First-principles data

Formula	Case	Functional	Remark	Result
an adlayer of atomic B on Rh(211)	1.07 nm² cell	rev-vdW-DF2	the surface itself rearranges; lies above a mixture of thinner and denser layers in rev-vdW-DF2	mean formation energy per adsorbate (5.6 per nm², against BH3(g) and H2(g)) -1.93 eV; mean formation energy per adsorbate (11.2 per nm², against BH3(g) and H2(g)) -1.79 eV
Si-terminated hexagonal MoSi2(10-11) surface with a layer of adsorbed N atoms	supercell area of 1.07 nm²	rev-vdW-DF2	not checked against measurements; the surface itself rearranges; a forced packing, past saturation	mean formation energy per adsorbate (15.0 per nm², against N2(g)) -0.68 eV
NH-covered Si-terminated C49-TiSi2(021) surface (cell axes a < c < b)	supercell area of 1.36 nm²	rev-vdW-DF2	not checked against measurements	mean formation energy per adsorbate (0.7 per nm², against NH3(g) and H2(g)) -0.88 eV; mean formation energy per adsorbate (2.2 per nm², against NH3(g) and H2(g)) -0.81 eV; mean formation energy per adsorbate (3.7 per nm², against NH3(g) and H2(g)) -0.75 eV; mean formation energy per adsorbate (5.9 per nm², against NH3(g) and H2(g)) -0.68 eV; mean formation energy per adsorbate (7.4 per nm², against NH3(g) and H2(g)) -0.60 eV
CH2CHCH2 adsorbed on Ru(0001)	supercell area of 1.02 nm²	r²SCAN+rVV10//rev-vdW-DF2	-	mean formation energy per adsorbate (6.9 per nm², against CH4(g) and H2(g)) 3.10 eV
CH adsorbed on Mo(111)	supercell area of 1.2 nm²	rev-vdW-DF2	-	mean formation energy per adsorbate (0.8 per nm², against CH4(g) and H2(g)) 0.56 eV; mean formation energy per adsorbate (3.3 per nm², against CH4(g) and H2(g)) 0.36 eV; mean formation energy per adsorbate (5.8 per nm², against CH4(g) and H2(g)) 0.35 eV
Si-covered CoSi2(110) surface with Co/Si termination (atomic Si adlayer)	supercell area of 1.21 nm²	rev-vdW-DF2	not checked against measurements; lies above a mixture of thinner and denser layers in rev-vdW-DF2	mean formation energy per adsorbate (2.5 per nm², against SiH4(g) and H2(g)) -0.27 eV; mean formation energy per adsorbate (4.9 per nm², against SiH4(g) and H2(g)) -0.30 eV; mean formation energy per adsorbate (7.4 per nm², against SiH4(g) and H2(g)) -0.29 eV; mean formation energy per adsorbate (9.9 per nm², against SiH4(g) and H2(g)) -0.31 eV